DFT results

1. F-43m aluminum phosphide (100) grown on F-43m cadmium sulfide (110): r²SCAN+rVV10 with HSE06 band edges valence-band edge of AlP above that of CdS 0.53 eV, conduction-band edge of AlP above that of CdS 0.69 eV
2. P21 ditellurium pentoxide (100) grown on Pnma dicalcium silicide (001): r²SCAN+rVV10 with HSE06 band edges valence-band edge of Te2O5 above that of Ca2Si -2.73 eV, conduction-band edge of Te2O5 above that of Ca2Si -0.07 eV
3. F-43m cadmium telluride (100) grown on Fm-3m potassium bromide (100): r²SCAN+rVV10 with HSE06 band edges valence-band edge of CdTe above that of KBr 2.51 eV, conduction-band edge of CdTe above that of KBr -1.71 eV
4. P-4m2 HgCdTe2(001) [zincblende (100)] grown on F-43m silver iodide (100): r²SCAN+rVV10 with dielectric-dependent hybrid r²SCAN band edges (remark: not checked against measurements) valence-band edge of HgCdTe2 above that of AgI 0.64 eV, conduction-band edge of HgCdTe2 above that of AgI -1.82 eV
5. P-3m1 SrMg2As2(0001) on I4/mcm TlSe(110): r²SCAN+rVV10 with HSE06 band edges valence-band edge of SrMg2As2 above that of TlSe 0.15 eV, conduction-band edge of SrMg2As2 above that of TlSe 1.49 eV
6. P42/m palladium sulfide (101) grown on Fm-3m zirconia(110): r²SCAN+rVV10 with HSE06 band edges valence-band edge of PdS above that of ZrO2 0.79 eV, conduction-band edge of PdS above that of ZrO2 -3.32 eV
7. Fd-3m carbon(111) grown on Pnma barium disilicate (100): r²SCAN+rVV10 with HSE06 band edges valence-band edge of C above that of BaSi2O5 0.16 eV, conduction-band edge of C above that of BaSi2O5 -1.22 eV
8. I4/mcm TlSe(100) on R3m InSe(0001): r²SCAN+rVV10 with HSE06 band edges valence-band edge of TlSe above that of InSe 0.27 eV, conduction-band edge of TlSe above that of InSe -0.33 eV
9. I-42d CdSnAs2(110) on I-42d AgGaTe2(110): r²SCAN+rVV10 (remark: not checked against measurements) valence-band edge of CdSnAs2 above that of AgGaTe2 -0.14 eV, conduction-band edge of CdSnAs2 above that of AgGaTe2 -0.76 eV
10. P42/nmc HfO2(101) on R-3m TlBiS2(0001): r²SCAN+rVV10 with HSE06 band edges valence-band edge of HfO2 above that of TlBiS2 -3.75 eV
11. P21/c LaTaO4(001) on Ia-3 Dy2O3(110): r²SCAN+rVV10 with HSE06 band edges (remark: 4f levels left out) valence-band edge of LaTaO4 above that of Dy2O3 0.58 eV, conduction-band edge of LaTaO4 above that of Dy2O3 0.09 eV
12. Pnma lanthanum yttrium oxide (110) grown on P63mc indium nitride (10-10): r²SCAN+rVV10 with HSE06 band edges valence-band edge of LaYO3 above that of InN -1.35 eV, conduction-band edge of LaYO3 above that of InN 4.32 eV